Computed values

Task: estimate the r2SCAN on r2SCAN+rVV10 geometries result for a surface O atom (bonded to 3 Hf, and to Zr of the adsorbate; 1.1 Å below the adsorbate-free surface's top heavy atom) beside the adsorbed product of the step O-H* + ZrCp(NMe2)3 → O-Zr(C5H5)(NMe2)2* + HNMe2 on hydroxylated monoclinic HfO2 (-111) facet with 2.3 terminal OH and 2.3 μ-OH groups per nm² (θ = 0.76 nm⁻²) (remark: the product may have lower forms).
Answer: net Bader charge of the oxygen atom in the ground state -1.36 e and Q_Bader of O (final state, incl. core-hole charge) -0.84 e